With PBE, we obtain for Mo5Si3 (I4/mcm) (on the lattice of Ta5Si3) a density of states N(E) averaged over approximately EF ± 0.4 eV of 1.026 states/eV per atom.

Calculations on CoFe (Fd-3m) with EAM (force field) yield a relative energy vs. R-3m ordering of 0.014 meV/atom.